First-principles data

Within GW (G0W0 from LDA), InAl2As3 (indium aluminum arsenide) in No. 156 (-1% biaxial strain in the (0001) plane) is found to have a calculated band gap of 1.18 eV. Within GGA-PBE, Ta4VCN4 in Cm (+3% uniaxial strain along [001], other dimensions held) is found to have a calculated band gap of 0.00 eV. Within GGA-PBE, Pt4S3Se4Te in No. 6 (+1% biaxial strain in the (001) plane) is found to have a calculated band gap of 0.16 eV. Within WC+SOC, simple cubic Bi in No. 221 is found to have a calculated band gap of 0.00 eV. As measured, Bi (phase not stated) has a band gap of 0.8 eV (monolayer, planar honeycomb bonded to SiC(0001), topologically nontrivial gap). ordered ZnSe0.5Te0.5 in No. 3 was studied in GGA-PBEsol, where its calculated band gap equals 0.43 eV. As measured, ZnSe0.5Te0.5 (alloy, F-43m) has a band gap of 2.3 eV. Within GW (G0W0 from PBE), ScAl3O6 (scandium aluminum oxide) in No. 146 is found to have a calculated band gap of 7.96 eV. Within LAK, Zn2Li2PAs in No. 160 is found to have a calculated band gap of 1.87 eV. Within PBE0, perovskite-type NbRbO3 in No. 38 (+1.2% uniaxial strain along [001]) is found to have a calculated band gap of 4.37 eV. HfSn2N4 (hafnium tin nitride) in No. 6 was studied in HSE06@PBE, where its calculated band gap equals 1.65 eV. Within HSE03, Ge2As2Te5 in No. 164 (+2.4% biaxial strain in the (0001) plane, other dimensions held) is found to have a calculated band gap of 0.46 eV. TaVO5 (tantalum vanadium oxide) in No. 6 was studied in r2SCAN0, where its calculated band gap equals 2.89 eV. Sc2InN3 (scandium indium nitride) in No. 164 was studied in HSE03, where its calculated band gap equals 1.68 eV. Within HSE06+D4, GaCuSiO4 in No. 9 (+3% biaxial strain in the (001) plane) is found to have a calculated band gap of 1.87 eV. Within GW (G0W0 from PBE), LuYO3 (lutetium yttrium oxide) in No. 156 (remark: doubtful) is found to have a calculated band gap of 4.42 eV. Within HSE06@PBE, ordered W0.5Mo0.5O3 in No. 25 is found to have a calculated band gap of 1.82 eV. Within GGA-PBE, IrNi3Si8 (iridium nickel silicide) in No. 166 (-2.4% biaxial strain in the (0001) plane) is found to have a calculated band gap of 0.00 eV.